Relaxed structures from a DFT study of a Ge vacancy near the interface of SiO2 on Si0.5Ge0.5(001) strained to Si

They can include metastable forms and reference structures, such as a clean host or a free molecule. Learned potentials proposed many of the starting structures, and made any amorphous part.

A periodic cell (Ge43H6O69Si89, charge -1, net moment 1 μB), relaxed in r2SCAN:
207
Lattice="10.8886 0 0 0 10.8886 0 0.5626 0.159 30.5215" pbc="T T T"
O 2.854 8.15 0.131
O 8.371 2.651 0.258
Si 4.391 4.145 0.626
Si 1.685 7.075 0.596
Si 3.926 9.312 0.623
Si 1.298 1.245 0.713
Si 9.132 9.097 0.743
Si 7.271 1.53 0.772
Si 7.489 7.341 0.765
Si 9.431 3.77 0.856
Si 2.791 5.383 1.875
Ge 5.702 2.787 2.049
Si 8.29 5.483 2.006
Ge 0.126 8.218 1.969
Ge 5.606 8.217 1.951
Si 2.786 10.861 2.001
Si 8.266 10.806 2.126
Ge 0.086 2.619 2.198
Ge 4.191 6.747 3.324
Ge 4.198 1.371 3.36
Si 1.523 4.071 3.408
Ge 9.695 6.778 3.436
Si 1.474 9.536 3.443
Si 6.999 4.141 3.486
Si 6.865 9.538 3.495
Ge 9.603 1.245 3.58
Si 2.876 2.746 4.801
Si 2.855 8.156 4.761
Si 8.288 8.173 4.81
Si 8.299 2.744 4.875
Ge 0.152 5.383 4.862
Ge 5.534 5.407 4.856
Ge 5.511 10.883 4.88
Ge 0.131 10.787 4.953
Ge 1.539 1.369 6.241
Ge 1.543 6.799 6.236
Ge 6.957 6.8 6.239
Si 4.137 9.493 6.233
Ge 6.94 1.372 6.271
Si 4.176 4.049 6.271
Si 9.646 4.05 6.273
Si 9.594 9.459 6.298
Si 8.282 5.386 7.643
Ge 5.553 8.186 7.646
Si 2.826 10.838 7.649
Ge 0.143 2.725 7.681
Ge 5.571 2.739 7.705
Si 2.83 5.388 7.661
Ge 11.012 8.144 7.682
Si 8.266 10.838 7.668
Ge 4.17 1.313 9.07
Ge 9.617 1.331 9.075
Si 1.511 4.058 9.099
Si 6.979 4.074 9.1
Ge 9.62 6.732 9.075
Ge 4.169 6.776 9.058
Si 1.489 9.524 9.07
Si 6.929 9.507 9.076
Si 8.266 8.133 10.443
Si 2.869 2.723 10.479
Si 8.314 2.726 10.512
Ge 10.982 5.345 10.521
Ge 5.566 5.401 10.48
Si 2.824 8.177 10.451
Ge 5.538 10.816 10.504
Ge 10.996 10.84 10.504
Si 9.57 9.47 11.841
Ge 1.542 1.344 11.893
Ge 6.926 1.347 11.886
Si 4.199 4.062 11.892
Ge 1.508 6.774 11.859
Ge 6.939 6.786 11.91
Si 4.159 9.46 11.902
Si 9.635 4.021 11.997
Ge 10.924 8.116 13.235
Si 8.221 10.777 13.244
Ge 5.553 2.732 13.348
Si 8.186 5.336 13.345
Si 2.922 5.467 13.262
Ge 5.52 8.134 13.349
Si 2.848 10.819 13.302
Ge 11.129 2.727 13.392
Ge 9.648 1.202 14.574
Si 1.468 9.411 14.587
Ge 4.128 1.366 14.742
Si 1.67 4.182 14.73
Ge 9.475 6.796 14.679
Si 6.854 9.54 14.734
Ge 4.348 6.607 14.844
Si 6.893 4.033 14.861
Si 11.012 10.713 15.946
Si 8.393 2.603 16.014
Ge 10.964 5.456 15.984
Si 2.828 8.104 15.952
Si 8.117 8.123 16.145
Ge 5.545 10.938 16.256
O 1.189 0.882 16.637
Si 5.452 4.909 16.57
Si 3.112 4.053 16.743
Si 10.154 3.604 17.206
Si 1.649 6.604 17.298
Si 3.956 9.533 17.388
Si 9.425 9.652 17.371
Si 7.353 1.124 17.502
Si 1.032 2.115 17.682
O 2.512 2.823 17.713
O 2.676 5.382 17.655
Ge 6.756 6.849 17.732
O 5.811 3.935 17.917
O 8.418 10.834 17.903
H 3.033 10.418 18.155
H 9.756 4.003 18.571
O 1.107 7.204 18.712
O 10.005 8.955 18.74
O 7.029 1.882 18.925
Si 5.354 8.427 18.855
O 0.545 1.385 19.064
Si 6.536 3.402 19.238
O 9.607 6.428 19.517
Si 10.656 7.663 19.472
O 7.756 4.394 19.672
Si 8.032 6.011 19.689
O 6.016 9.733 19.658
O 4.717 7.492 20.063
O 5.505 3.342 20.48
Si 10.96 1.283 20.597
O 9.353 1.14 20.87
O 4.734 0.856 21.013
O 11.123 8.137 20.951
Si 5.668 10.427 21.083
O 7.717 6.462 21.245
O 0.73 10.808 21.217
O 0.541 2.647 21.301
Si 4.67 2.405 21.487
O 3.14 2.88 21.501
Si 4.543 7.74 21.651
O 7.052 10.893 21.761
O 1.594 5.002 21.888
Si 10.969 9.465 21.857
Si 8.613 0.239 22.007
O 3.025 7.336 22.038
O 4.88 9.301 21.966
Si 1.724 3.378 22.1
O 9.375 9.7 22.063
O 5.514 6.805 22.544
Si 7.008 6.208 22.673
Si 2.318 6.112 22.814
O 5.311 2.57 22.976
O 6.983 4.63 23.072
O 0.784 9.212 23.287
O 8.769 0.938 23.457
O 1.497 2.929 23.633
O 3.46 5.269 23.596
Si 6.211 3.499 23.944
O 1.322 6.715 23.932
O 7.723 7.003 23.896
H 1.976 3.356 24.349
Si 0.673 8.1 24.446
O 7.202 2.542 24.792
O 10.033 7.793 24.791
Si 8.114 1.21 24.898
O 5.307 4.255 25.063
Si 3.943 5.105 25.115
Si 8.601 7.244 25.225
O 7.228 10.808 25.384
O 2.754 4.244 25.821
O 4.139 6.548 25.804
O 1.398 8.645 25.768
O 9.333 1.489 25.928
O 8.746 5.832 26.028
O 7.972 8.379 26.207
O 5.456 8.85 26.188
Si 6.901 9.579 26.401
H 2.861 10.611 26.408
O 0.783 2.683 26.648
Si 4.588 7.662 26.891
Si 2.173 9.432 26.942
Si 10.166 2.23 27.09
Si 2.052 3.568 27.11
O 9.382 3.607 27.47
Si 8.994 5.187 27.493
O 3.278 8.374 27.531
O 3.15 2.622 27.821
O 5.306 4.18 27.898
O 6.922 10.205 27.903
O 5.46 6.861 28.011
O 1.639 4.758 28.11
O 1.114 9.924 28.07
O 5.408 1.473 28.249
O 10.207 6.026 28.198
O 10.335 1.143 28.291
O 7.629 5.343 28.341
Si 4.595 2.844 28.505
Si 6.044 5.464 28.592
Si 6.168 0.242 28.994
Si 11.018 10.76 29.049
Si 0.594 5.523 29.072
O 9.914 9.748 29.686
O 1.413 6.719 29.787
O 5.102 10.216 29.811
H 7.749 7.272 29.855
O 7.253 0.91 29.979
O 4.442 3.147 30.089
O 10.911 4.466 30.14
O 5.757 5.395 30.194
O 0.937 0.382 30.346
H 2.462 2.324 30.271

A periodic cell (Ge43H6O69Si89, charge -2), relaxed in r2SCAN:
207
Lattice="10.8886 0 0 0 10.8886 0 0.5626 0.159 30.5215" pbc="T T T"
O 2.887 8.156 0.115
O 8.405 2.663 0.235
Si 4.411 4.144 0.624
Si 1.714 7.085 0.58
Si 3.957 9.313 0.627
Si 1.341 1.225 0.705
Si 9.16 9.094 0.74
Si 7.306 1.54 0.75
Si 9.47 3.776 0.839
Si 7.524 7.34 0.754
Si 2.816 5.391 1.854
Ge 5.643 8.217 1.938
Ge 5.744 2.796 2.031
Si 8.338 5.487 1.99
Ge 0.164 8.227 1.956
Si 2.834 10.866 2.003
Si 8.302 10.816 2.103
Ge 0.131 2.623 2.168
Ge 4.251 1.381 3.348
Ge 4.227 6.745 3.3
Si 1.561 4.078 3.383
Ge 9.743 6.783 3.418
Si 1.519 9.538 3.431
Si 7.051 4.144 3.463
Si 6.908 9.545 3.473
Ge 9.65 1.248 3.553
Si 2.905 8.157 4.741
Si 8.35 2.748 4.848
Si 2.926 2.767 4.77
Ge 0.201 5.388 4.843
Ge 5.583 5.409 4.822
Si 8.338 8.185 4.782
Ge 0.18 10.798 4.931
Ge 5.565 10.89 4.862
Ge 1.599 1.389 6.2
Ge 7 1.376 6.249
Si 4.234 4.056 6.245
Si 9.694 4.056 6.244
Ge 1.6 6.799 6.216
Ge 6.997 6.813 6.194
Si 4.192 9.496 6.206
Si 9.647 9.465 6.272
Ge 0.214 2.744 7.642
Si 2.918 5.411 7.64
Si 8.314 5.396 7.588
Ge 5.621 8.205 7.622
Si 8.331 10.847 7.648
Si 2.881 10.853 7.601
Ge 5.613 2.73 7.675
Ge 0.179 8.149 7.651
Ge 9.701 1.343 9.033
Si 1.607 4.064 9.047
Si 7.012 4.088 9.042
Ge 9.652 6.737 9.015
Si 1.549 9.55 9.018
Ge 4.242 1.273 9.05
Ge 4.242 6.816 9.052
Si 7.002 9.513 9.063
Si 2.94 2.697 10.428
Si 8.376 2.751 10.417
Ge 11.049 5.364 10.413
Si 8.34 8.14 10.427
Si 2.905 8.263 10.421
Ge 5.636 5.423 10.459
Ge 5.614 10.79 10.519
Ge 11.058 10.832 10.475
Ge 1.492 6.891 11.719
Ge 7.039 1.371 11.816
Si 4.25 4.048 11.82
Si 9.641 9.478 11.843
Ge 1.625 1.309 11.858
Si 9.706 4.05 11.866
Ge 7.046 6.78 11.901
Si 4.242 9.445 11.986
Si 2.806 5.461 13.022
Ge 11.072 2.655 13.24
Ge 5.784 2.857 13.24
Si 8.262 10.77 13.217
Si 8.38 5.365 13.296
Ge 11.028 8.183 13.277
Ge 5.565 7.977 13.417
Si 2.958 10.895 13.372
Si 1.509 4.195 14.479
Ge 9.704 1.167 14.581
Ge 4.336 1.565 14.679
Ge 4.237 6.233 14.749
Ge 9.587 6.854 14.745
Si 1.627 9.411 14.684
Si 6.898 9.512 14.704
Si 6.982 4.279 14.793
Si 3.522 3.7 15.516
Si 8.417 2.706 15.893
Ge 11.089 5.443 16.019
Si 2.988 7.936 16.018
Si 11.146 10.787 16.045
Si 8.209 8.239 16.18
Ge 5.606 10.962 16.154
O 1.251 1.067 16.703
Si 10.113 3.659 17.212
Si 4.075 9.528 17.346
Si 7.34 1.241 17.37
Si 1.754 6.54 17.443
Si 9.451 9.8 17.412
Ge 6.719 7.002 17.672
Si 3.39 3.962 17.806
O 8.431 0.121 17.89
Si 0.914 2.167 17.861
H 2.984 10.388 17.894
O 2.759 5.435 18.129
O 2.321 2.838 18.382
O 4.847 3.881 18.525
H 9.603 4.114 18.522
O 6.783 2.073 18.67
O 0.998 7.283 18.679
O 9.927 9.051 18.802
Si 5.493 8.571 18.91
O 11.126 1.286 19.064
Si 6.201 3.441 19.311
O 7.38 4.543 19.442
O 9.512 6.438 19.457
Si 10.537 7.693 19.454
Si 7.884 6.125 19.599
O 5.967 9.898 19.821
O 4.773 7.588 20.063
Si 10.833 1.252 20.637
O 5.715 3.119 20.82
O 9.243 1.173 21.003
O 10.986 8.111 20.968
O 0.617 10.783 21.24
O 4.579 0.784 21.343
O 0.558 2.604 21.257
O 7.727 6.357 21.251
Si 5.603 10.423 21.296
O 3.167 2.951 21.562
Si 4.645 2.351 21.731
Si 4.559 7.689 21.651
O 1.539 4.979 21.91
Si 10.867 9.435 21.878
O 3.026 7.271 21.99
O 6.965 10.944 21.995
Si 8.543 0.256 22.146
Si 1.696 3.357 22.099
O 4.903 9.209 22.128
O 9.287 9.706 22.16
O 5.493 6.681 22.51
Si 7.002 6.124 22.661
Si 2.307 6.084 22.805
O 6.986 4.557 23.126
O 5.18 2.558 23.256
O 0.742 9.188 23.281
O 8.783 0.97 23.579
O 1.442 2.889 23.627
O 3.442 5.241 23.604
O 1.335 6.71 23.934
O 7.687 6.954 23.89
Si 6.195 3.511 24.076
H 1.948 3.298 24.336
Si 0.651 8.079 24.441
O 10.012 7.751 24.773
O 7.19 2.563 24.935
Si 8.096 1.224 25.004
Si 3.919 5.13 25.127
O 5.34 4.378 25.153
Si 8.576 7.213 25.204
O 7.202 10.81 25.43
O 2.758 4.219 25.817
O 4.041 6.588 25.806
O 1.357 8.633 25.773
O 8.743 5.813 26.027
O 9.307 1.465 26.053
O 7.952 8.356 26.185
O 5.438 8.847 26.202
H 2.837 10.606 26.344
Si 6.89 9.557 26.416
O 0.78 2.684 26.678
Si 4.548 7.671 26.896
Si 2.15 9.445 26.918
Si 2.06 3.568 27.116
Si 10.171 2.245 27.162
O 9.39 3.628 27.516
Si 8.998 5.206 27.503
O 3.255 8.408 27.541
O 3.158 2.625 27.832
O 5.328 4.163 27.907
O 6.933 10.169 27.923
O 5.421 6.846 27.996
O 1.108 9.969 28.044
O 1.656 4.782 28.091
O 5.418 1.461 28.239
O 10.217 6.05 28.194
O 7.628 5.38 28.339
O 10.368 1.192 28.386
Si 4.609 2.833 28.511
Si 6.041 5.466 28.586
Si 6.188 0.239 28.993
Si 0.613 5.545 29.057
Si 11.039 10.766 29.076
O 9.932 9.74 29.677
O 1.435 6.74 29.768
H 7.785 7.277 29.843
O 5.122 10.229 29.819
O 7.284 0.926 29.953
O 4.461 3.136 30.095
O 10.942 4.476 30.117
H 2.478 2.268 30.214
O 5.761 5.401 30.186
O 0.977 0.322 30.384

A periodic cell (Ge43H6O69Si89, charge -2), relaxed in r2SCAN:
207
Lattice="10.8886 0 0 0 10.8886 0 0.5626 0.159 30.5215" pbc="T T T"
O 2.872 8.142 0.133
O 8.388 2.645 0.259
Si 4.406 4.144 0.64
Si 1.701 7.07 0.606
Si 3.944 9.304 0.632
Si 1.32 1.233 0.721
Si 7.286 1.527 0.779
Si 7.511 7.333 0.774
Si 9.148 9.093 0.752
Si 9.451 3.763 0.858
Si 2.804 5.376 1.884
Si 8.314 5.473 2.013
Ge 0.143 8.212 1.978
Ge 5.623 8.205 1.959
Si 2.807 10.852 2.012
Ge 5.72 2.782 2.058
Si 8.28 10.8 2.131
Ge 0.104 2.61 2.199
Ge 4.208 6.736 3.333
Ge 4.218 1.363 3.372
Si 1.539 4.06 3.415
Ge 9.715 6.768 3.446
Si 7.022 4.131 3.494
Si 1.494 9.526 3.452
Si 6.883 9.528 3.503
Ge 9.621 1.236 3.584
Si 2.889 2.736 4.811
Si 2.872 8.144 4.77
Si 8.303 8.16 4.818
Si 8.315 2.729 4.883
Ge 0.172 5.369 4.874
Ge 5.553 5.392 4.861
Ge 5.53 10.87 4.891
Ge 0.145 10.775 4.958
Ge 1.553 1.354 6.248
Ge 1.566 6.784 6.249
Ge 6.971 6.786 6.244
Si 4.155 9.477 6.244
Ge 6.96 1.358 6.283
Si 4.191 4.038 6.279
Si 9.663 4.033 6.281
Si 9.61 9.445 6.305
Si 8.293 5.366 7.645
Ge 0.16 2.708 7.691
Ge 5.577 2.717 7.71
Si 2.865 5.387 7.679
Ge 11.026 8.126 7.688
Ge 5.57 8.169 7.658
Si 2.839 10.82 7.655
Si 8.283 10.819 7.683
Ge 4.183 1.284 9.083
Ge 9.636 1.311 9.09
Si 1.541 4.046 9.091
Si 6.981 4.057 9.096
Ge 9.63 6.715 9.075
Ge 4.2 6.773 9.102
Si 1.508 9.501 9.077
Si 6.942 9.486 9.091
Si 2.897 2.717 10.48
Si 8.305 2.704 10.502
Ge 11.005 5.326 10.5
Ge 5.608 5.388 10.515
Si 8.276 8.107 10.456
Si 2.844 8.182 10.489
Ge 5.545 10.781 10.521
Ge 11.02 10.806 10.513
Ge 1.575 1.323 11.876
Ge 6.919 1.331 11.886
Si 4.235 4.033 11.908
Si 9.626 4.024 11.946
Ge 1.512 6.757 11.856
Si 9.59 9.433 11.851
Ge 7.006 6.746 11.967
Si 4.172 9.453 11.974
Si 2.906 5.425 13.245
Si 8.217 10.745 13.217
Ge 11.072 2.687 13.284
Ge 10.935 8.076 13.26
Ge 5.649 2.777 13.374
Si 8.262 5.291 13.412
Ge 5.538 8.065 13.386
Si 2.886 10.88 13.361
Ge 9.602 1.22 14.531
Si 1.596 4.09 14.612
Si 1.444 9.452 14.562
Si 6.894 9.484 14.725
Ge 4.206 1.444 14.818
Ge 9.589 6.737 14.803
Si 6.823 4.198 14.929
Ge 4.236 6.615 14.88
Si 8.366 2.683 15.923
Si 10.919 10.7 15.888
Si 2.805 8.219 15.97
Si 3.209 3.233 16.129
Ge 11.179 5.404 16.092
Si 8.117 8.089 16.169
Ge 5.625 10.913 16.194
O 1.089 0.815 16.651
Si 4.612 5.106 16.924
Si 10.122 3.598 17.191
Si 7.363 1.182 17.417
Si 1.925 6.602 17.387
Si 3.992 9.626 17.386
Si 9.379 9.669 17.351
O 2.427 2.765 17.555
Si 0.943 2.08 17.652
Ge 6.644 6.921 17.721
O 3.28 5.76 17.787
O 8.427 10.904 17.921
O 5.359 4.15 18.082
H 3.091 10.592 18.079
H 9.699 3.975 18.557
O 6.86 2.036 18.733
O 10.097 8.963 18.657
O 1.16 7.103 18.751
Si 5.381 8.539 18.881
O 0.544 1.416 19.093
Si 6.352 3.521 19.172
O 9.57 6.454 19.429
Si 10.676 7.642 19.405
O 7.624 4.482 19.511
Si 7.97 6.091 19.606
O 6.003 9.845 19.724
O 4.734 7.593 20.09
Si 10.941 1.306 20.61
O 5.535 3.344 20.561
O 9.33 1.18 20.889
O 11.086 8.136 20.905
O 4.678 0.883 21.111
O 7.745 6.438 21.221
Si 5.648 10.483 21.16
O 0.689 10.816 21.218
O 0.524 2.661 21.34
Si 4.652 2.442 21.544
O 3.126 2.931 21.533
Si 4.573 7.778 21.677
Si 10.921 9.456 21.814
O 7.024 10.985 21.838
O 1.58 5.034 21.922
Si 8.602 0.267 22.022
O 9.327 9.707 22.023
Si 1.704 3.407 22.126
O 3.057 7.352 22.068
O 4.904 9.331 22.05
O 5.552 6.825 22.549
Si 7.045 6.212 22.649
Si 2.34 6.131 22.834
O 5.272 2.612 23.043
O 7.004 4.64 23.081
O 0.73 9.198 23.248
O 8.818 0.924 23.49
O 3.479 5.271 23.609
O 1.478 2.963 23.665
O 7.788 7.003 23.869
Si 6.228 3.526 23.965
O 1.36 6.74 23.965
H 1.991 3.378 24.363
Si 0.689 8.127 24.444
O 7.224 2.552 24.792
Si 8.13 1.217 24.91
O 10.073 7.796 24.865
O 5.35 4.302 25.096
Si 3.965 5.118 25.127
Si 8.621 7.245 25.224
O 7.23 10.822 25.396
O 1.449 8.74 25.718
O 2.787 4.241 25.835
O 4.136 6.567 25.811
O 9.337 1.494 25.957
O 8.745 5.835 26.038
O 7.962 8.38 26.19
O 5.452 8.866 26.208
Si 6.905 9.587 26.404
H 2.912 10.654 26.48
O 0.795 2.689 26.661
Si 4.587 7.672 26.904
Si 2.194 9.464 26.948
Si 10.179 2.238 27.108
Si 2.068 3.574 27.117
O 9.395 3.617 27.483
Si 9 5.196 27.502
O 3.271 8.377 27.538
O 3.157 2.627 27.84
O 5.314 4.18 27.911
O 6.938 10.205 27.909
O 5.46 6.863 28.018
O 1.647 4.773 28.103
O 1.106 9.926 28.06
O 10.213 6.034 28.21
O 10.351 1.155 28.312
O 5.414 1.469 28.258
O 7.634 5.347 28.348
Si 4.605 2.843 28.52
Si 6.049 5.467 28.602
Si 6.181 0.239 29.001
Si 0.604 5.525 29.077
Si 11.029 10.761 29.059
O 9.925 9.749 29.693
O 1.424 6.717 29.796
O 5.118 10.208 29.815
H 7.773 7.266 29.864
O 7.267 0.911 29.981
O 4.459 3.144 30.103
O 10.926 4.455 30.134
O 5.764 5.397 30.202
O 0.964 0.367 30.349
H 2.483 2.306 30.273

A periodic cell (Ge43H6O69Si89, charge -1, net moment 1 μB), relaxed in r2SCAN:
207
Lattice="10.8886 0 0 0 10.8886 0 0.5626 0.159 30.5215" pbc="T T T"
O 2.87 8.152 0.139
O 8.387 2.654 0.264
Si 4.405 4.149 0.638
Si 1.699 7.079 0.602
Si 3.943 9.314 0.63
Si 1.318 1.241 0.718
Si 7.286 1.533 0.776
Si 7.509 7.341 0.772
Si 9.147 9.099 0.752
Si 9.45 3.773 0.857
Si 2.804 5.386 1.881
Si 8.314 5.484 2.012
Ge 0.143 8.221 1.976
Ge 5.624 8.216 1.955
Si 2.808 10.864 2.009
Ge 5.72 2.789 2.055
Si 8.282 10.809 2.13
Ge 0.106 2.621 2.196
Ge 4.21 6.747 3.325
Ge 4.219 1.374 3.369
Si 1.54 4.071 3.411
Ge 9.717 6.778 3.443
Si 1.494 9.538 3.446
Si 7.023 4.141 3.487
Si 6.884 9.538 3.499
Ge 9.623 1.247 3.578
Si 2.892 2.749 4.806
Si 2.876 8.157 4.761
Si 8.307 8.173 4.813
Si 8.32 2.744 4.874
Ge 0.176 5.381 4.869
Ge 5.557 5.405 4.852
Ge 5.533 10.881 4.885
Ge 0.149 10.788 4.951
Ge 1.556 1.365 6.241
Ge 1.571 6.799 6.239
Ge 6.974 6.798 6.236
Si 4.158 9.489 6.235
Ge 6.965 1.371 6.271
Si 9.667 4.047 6.273
Si 4.199 4.053 6.269
Si 9.615 9.461 6.297
Si 8.3 5.383 7.636
Ge 5.575 8.183 7.648
Si 2.842 10.831 7.647
Ge 0.163 2.722 7.681
Ge 5.583 2.731 7.698
Si 2.875 5.404 7.667
Ge 0.146 8.143 7.676
Si 8.289 10.839 7.67
Ge 4.189 1.297 9.067
Ge 9.643 1.325 9.083
Si 1.551 4.059 9.07
Si 6.988 4.07 9.082
Ge 9.639 6.734 9.062
Ge 4.206 6.79 9.093
Si 1.514 9.513 9.071
Si 6.95 9.504 9.072
Si 8.291 8.137 10.435
Si 2.893 2.721 10.46
Si 8.311 2.722 10.492
Ge 5.615 5.399 10.498
Ge 11.029 5.351 10.476
Si 2.851 8.197 10.486
Ge 5.548 10.792 10.503
Ge 11.026 10.822 10.507
Si 9.597 9.454 11.848
Ge 1.576 1.335 11.874
Ge 6.933 1.33 11.868
Si 9.664 4.032 11.911
Si 4.222 4.051 11.876
Ge 1.521 6.773 11.856
Ge 7.004 6.787 11.928
Si 4.178 9.475 11.966
Si 2.909 5.425 13.241
Si 8.216 10.753 13.226
Ge 5.586 2.737 13.329
Ge 11.079 2.702 13.291
Si 8.343 5.379 13.332
Ge 10.947 8.099 13.256
Ge 5.546 8.086 13.375
Si 2.89 10.895 13.362
Ge 9.62 1.217 14.528
Si 1.603 4.099 14.624
Si 1.475 9.447 14.565
Si 7.001 4.067 14.703
Si 6.896 9.489 14.734
Ge 9.61 6.772 14.818
Ge 4.194 1.446 14.85
Ge 4.299 6.569 14.85
Si 10.936 10.688 15.91
Si 8.392 2.658 15.985
Si 2.845 8.178 15.959
Ge 11.181 5.411 16.097
Si 3.196 3.238 16.16
Si 8.106 8.088 16.184
Ge 5.618 10.905 16.206
O 1.089 0.829 16.655
Si 4.572 5.111 17.029
Si 10.137 3.618 17.224
Si 1.909 6.613 17.404
Si 3.991 9.605 17.39
Si 9.374 9.665 17.371
Si 7.337 1.163 17.451
O 2.42 2.767 17.584
Si 0.939 2.075 17.681
O 3.257 5.769 17.847
Ge 6.643 6.912 17.751
O 8.422 10.902 17.926
O 5.386 4.112 18.076
H 3.054 10.556 18.051
H 9.703 3.995 18.584
O 10.076 8.967 18.683
O 6.858 2.018 18.768
O 1.146 7.135 18.75
Si 5.375 8.537 18.904
O 0.528 1.395 19.101
Si 6.359 3.504 19.208
O 9.567 6.452 19.437
Si 10.664 7.65 19.433
O 7.63 4.47 19.524
Si 7.973 6.078 19.634
O 5.999 9.845 19.728
O 4.729 7.588 20.1
Si 10.936 1.3 20.63
O 5.519 3.351 20.576
O 9.325 1.174 20.9
O 11.08 8.135 20.926
O 4.679 0.886 21.11
O 7.738 6.432 21.234
Si 5.645 10.484 21.171
O 0.688 10.812 21.233
O 0.525 2.663 21.334
O 3.12 2.927 21.55
Si 4.644 2.439 21.567
Si 4.565 7.776 21.692
Si 10.919 9.455 21.841
O 7.023 10.983 21.842
O 1.578 5.034 21.926
Si 8.599 0.266 22.041
O 9.324 9.705 22.039
Si 1.696 3.409 22.138
O 3.048 7.351 22.071
O 4.898 9.33 22.052
O 5.548 6.824 22.556
Si 7.038 6.209 22.669
Si 2.334 6.13 22.845
O 5.275 2.603 23.056
O 6.996 4.636 23.089
O 0.731 9.197 23.269
O 8.816 0.93 23.5
O 3.478 5.273 23.614
O 1.458 2.965 23.671
O 7.785 7.004 23.877
Si 6.225 3.523 23.983
O 1.354 6.737 23.974
H 1.96 3.377 24.38
Si 0.686 8.122 24.463
O 7.224 2.553 24.807
Si 8.129 1.216 24.925
O 10.068 7.792 24.874
O 5.343 4.3 25.105
Si 3.958 5.117 25.137
Si 8.617 7.243 25.236
O 7.23 10.818 25.399
O 1.446 8.73 25.737
O 2.777 4.238 25.835
O 4.127 6.564 25.823
O 9.336 1.489 25.971
O 8.738 5.829 26.04
O 7.959 8.376 26.201
O 5.45 8.864 26.205
Si 6.901 9.584 26.408
H 2.91 10.655 26.476
O 0.792 2.691 26.67
Si 4.585 7.674 26.909
Si 2.196 9.468 26.957
Si 10.177 2.24 27.119
Si 2.066 3.574 27.124
O 9.39 3.616 27.493
Si 8.998 5.195 27.507
O 3.275 8.385 27.549
O 3.158 2.627 27.843
O 5.313 4.186 27.916
O 6.933 10.205 27.912
O 5.461 6.869 28.024
O 1.654 4.774 28.113
O 1.113 9.935 28.071
O 10.216 6.036 28.205
O 10.351 1.162 28.327
O 5.42 1.478 28.26
O 7.636 5.354 28.358
Si 4.606 2.848 28.521
Si 6.05 5.473 28.605
Si 6.181 0.245 29.001
Si 0.605 5.532 29.075
Si 11.03 10.765 29.065
O 9.925 9.75 29.695
O 1.422 6.727 29.796
O 5.115 10.22 29.819
H 7.772 7.271 29.863
O 7.269 0.912 29.985
O 4.456 3.148 30.106
O 10.924 4.468 30.138
O 5.764 5.403 30.207
H 2.475 2.311 30.264
O 0.957 0.366 30.366
